Simulation summary

Task: estimate the r2SCAN molecular dynamics result for the recoil ejection of O from the surface of α-quartz SiO2(0001) with 9.7 F per nm² (kick along the outward normal to the O atom, which has 2 O-Si bonds to the surface and lies 1.87 Å below the highest atom, 1.44 nm² cell at 0 K) (remark: not checked against measurements; from the kinematics of one elastic head-on hit from behind, so not a sputtering threshold).
Answer: minimum He ion energy to give the threshold recoil 19.2 eV, minimum Ne ion energy to give the threshold recoil 12.5 eV, minimum Ar ion energy to give the threshold recoil 15.0 eV, minimum Kr ion energy to give the threshold recoil 22.8 eV, minimum Xe ion energy to give the threshold recoil 31.7 eV and minimum electron energy to give the threshold recoil 82.9 keV

Q: What does HSE06 on r2SCAN+rVV10 geometries give for a 4-layer stack of InSe in AbbA CaaC AbbA BaaB stacking (sites lettered from the bottom, anions in capitals) (remark: not checked against measurements)?
A: The share of the conduction band minimum on layer 1 from the bottom is 19 %, the share of the conduction band minimum on layer 2 from the bottom is 30 %, the share of the conduction band minimum on layer 3 from the bottom is 32 % and the share of the conduction band minimum on layer 4 from the bottom is 20 %.

Q: What does DFT-HSE06 give for Mn replacing Hf (Mn_Hf) in monoclinic HfO2 (charge -2, spin 5/2, about C1 symmetry, nucleus: O with 2 Hf at 1.96 to 2.05 Å and 1 Mn at 2.09 Å, 2.09 Å from the atom with the most spin)?
A: The net p spin on the atom (in its PAW sphere) is 0.023 electrons.

Task: estimate the DFT-r2SCAN result for an O atom (bonded to 4 Zn at 1.89 to 2.06 Å) in amorphous gallium zinc oxide with an atomic Ga:Zn ratio of 1:5 (defect-free, quenched sample 1) (remark: such values missed their lab check; a learned potential made the glass).
Answer: quadrupole coupling C_Q of ¹⁷O 4.72 MHz and field-gradient asymmetry η 0.16